{"compound": "MoWN2", "space_group": "P3m1, trigonal", "system": "under biaxial strain of +2% in the (0001) plane", "method": "GGA-PBE", "electronic density of states near the Fermi level (within about 0.4 eV) [states/eV per atom]": 0.391, "avg. in-plane stress (+ = tension) [GPa]": 10.65}